First-principles data

PBEsol+DMFT gives TiCu2 (space group P6_3/mmc, no. 194) a maximum PM-phase persistent d-shell moment of 0.749 μ_B, a maximum equal-time d-shell moment of 1.797 μ_B and a m*/m_band of 1.518.
SCAN0 predicts that stannite-type Cu2HgGeS4 has a theoretical widest band gap in the vicinity of the Fermi level of 1.857 eV and a theoretical gap between the highest occupied and lowest unoccupied levels of 1.857 eV. When Cu2HgGeS4 (high-temperature orthorhombic, Pmn21) is measured, the band gap is 1.6 eV.
r2SCAN+D3(BJ)-ATM predicts that a neutral Ta-on-Mo antisite (next to 3 Mo, 2 Ta and 3 W) in Ta4W3Mo4 (space group C2/m) (44-atom cell, from the pure elements) has an E_form of -0.10 eV.
DFT-HSE06 gives the neutral Cu_i defect in Cs2KTiF6 (space group Fm-3m, no. 225) (30-atom supercell) a total spin magnetic moment of the cell of 2 μ_B and a largest local spin magnetic moment μ_spin of 0.762 μ_B.
SevenNet-l3i5 (machine-learned potential) predicts that the neutral Nb_Ir defect in Ta2NbIr (space group P4_2/mmc, no. 131) (32-atom simulation cell, with respect to the elemental phases) has an E_form of 1.39 eV.
r2SCAN+rVV10+SOC gives a two-dimensional (2D) nanosheet of La2PbI2 (space group R-3m, no. 166) (2-layer) a theoretical min. direct gap of 0.496 eV.
r2SCAN+rVV10 gives the Sn_Bi defect in CsKPb2Bi2 (space group Cm, no. 8) (sublattice concentration 1/12) (remark: doubtful: it includes the strain energy of another functional's geometry) a substitution energy E_sub of 0.39 eV.
DFT-r2SCAN predicts that the neutral Va_Ti defect (next to 2 C and 4 N) in CrTiCN (space group P-1, no. 2) (32-atom simulation cell, with respect to the elemental phases) (remark: doubtful: it includes the strain energy of another functional's geometry) has an E_form of 6.28 eV.
DFT-r2SCAN predicts that the neutral Va_Ti defect (6-fold site) in Ti7Al6 (space group R-3m, no. 166) (52-atom supercell) has a largest host-atom relaxation distance of 0.159 Å.
PET-MAD-S 1.6 (machine-learned potential) gives Mg5Rh6Cu (space group Immm, no. 71) a lowest optical phonon frequency at Γ (imaginary shown as negative) of 69.02 cm-1.
DFT (LDA) predicts that a (110) slab of Sc5CoAg4 (space group P4/mmm, no. 123) (film thickness 9.2 Å) has a theoretical band gap of 0.00 eV.
DFT-HSE06 predicts that the neutral In_Rh defect in La3Rh2In3 (space group P31m, no. 157) (24-atom simulation cell, with respect to the elemental phases) (remark: doubtful: it includes the strain energy of another functional's geometry) has an E_form of 0.92 eV.
optB88-vdW gives the Sn_Al defect in HfCu2Al (space group P6_3/mmc, no. 194) (sublattice concentration 1/8) a density of states N(E) averaged over approximately EF ± 0.4 eV of 0.348 states/eV per atom.
DFT-HSE06 predicts that a (010) slab of MgCoAs (space group Pnma, no. 62) (film thickness 9.8 Å) has a density of states N(E) averaged over approximately EF ± 0.2 eV of 0.402 states/eV per atom.
DFT-r2SCAN predicts that Rb4K4Ag4As3P (space group Cm, no. 8) has a volume per atom of 31.0 Å³ per atom.
DFT-r2SCAN gives RbAg3Se2 (space group P-3m1, no. 164) a cell parameter a of 5.849 Å and a unit-cell parameter c of 6.354 Å.
DFT-r2SCAN predicts that Sc2ZrIn (space group I-4m2, no. 119) has a density of states N(E) averaged over approximately EF ± 0.2 eV of 1.210 states/eV per atom and a Fermi velocity averaged over the Fermi surface of 1.856 10⁵ m/s.
DFT-r2SCAN predicts that the (010) surface of Y7Pt2Se2 (space group Imm2) (7.5 Å film) has an electron work function of 3.51 eV.
DFT-HSE06 predicts that a (100) slab of BeZn4Se3Te2 (space group Imm2, no. 44) (film thickness 4.0 Å) has an electron affinity χ of 2.91 eV.
DFT-r2SCAN predicts that LiCaBi (space group Pnma) has a formation energy of -0.97 eV/atom.
DFT (LDA) predicts that Ba4Nb2O9 (space group P6_3/m, no. 176) (remark: doubtful: it includes the strain energy of another functional's geometry) has a formation energy of -3.19 eV/atom.
vdW-DF-cx predicts that a (100) slab of Ru3CoAl4 (space group I4/mmm, no. 139) (film thickness 10.4 Å) (remark: doubtful: it includes the strain energy of another functional's geometry) has a surface energy γ of 2.79 J m⁻².
DFT-HSE06 gives the Te_Se defect in MgZn5S5Se (space group P3m1, no. 156) (sublattice concentration 1/4) a theoretical widest band gap in the vicinity of the Fermi level of 2.307 eV and a theoretical gap between the highest occupied and lowest unoccupied levels of 2.307 eV.
rev-vdW-DF2 predicts that the (100) surface of ZrCuSi2 (space group P4/nmm) (7.4 Å film) (remark: doubtful) has a density of states N(E) averaged over approximately EF ± 0.2 eV of 0.547 states/eV per atom.
DFT-r2SCAN predicts that Co substituting for Ni (site 2 of 2) in Ni6ZnSn (space group P-6m2) (1 in 18) (remark: doubtful) has a total spin magnetic moment of the cell of 6.139 μ_B.
r2SCAN+SOC gives the (100) surface of TaAu5 (space group C2/m) (6.0 Å film) an electron work function of 4.49 eV.
optB88-vdW predicts that RuPdSb (space group F-43m, no. 216) has a density of states N(E) averaged over approximately EF ± 0.4 eV of 0.667 states/eV per atom.
DFT-r2SCAN predicts that the Cu_Pd defect (site 5 of 5) in MnPd12Au3 (space group P4/mmm, no. 123) (sublattice concentration 1/24) has a density of states N(E) averaged over approximately EF ± 0.4 eV of 0.973 states/eV per atom, a spin polarization P close to the Fermi level of -8.11 % and a largest local spin magnetic moment μ_spin of 4.267 μ_B.
DFT-PBEsol gives Ta4Nb3W3 (space group Amm2, no. 38) a density of states N(E) averaged over approximately EF ± 0.4 eV of 0.979 states/eV per atom, an arithmetic mean of the Voigt and Reuss shear moduli of 69.55 GPa, a Young's modulus E in the Hill approximation of 189.4 GPa, a maximum phonon frequency at Γ (simulation cell) of 229.8 cm-1, a νH of 0.361 and a polycrystalline P-wave velocity of 4.582 km/s.
DFT-PBEsol predicts that a (0001) slab of Pt3Te8 (space group R-3, no. 148) (film thickness 10.8 Å) has a density of states N(E) averaged over approximately EF ± 0.2 eV of 0.401 states/eV per atom.
MS-B86bl predicts that Zr substituting for Hf (6-fold site) in Hf5IrGa2 (space group Fmmm) (1 in 20) has a density of states N(E) averaged over approximately EF ± 0.4 eV of 1.000 states/eV per atom.
DFT-r2SCAN predicts that a (100) slab of BaCu2P2 (space group I4/mmm, no. 139) (film thickness 7.9 Å) has an electron work function of 3.66 eV.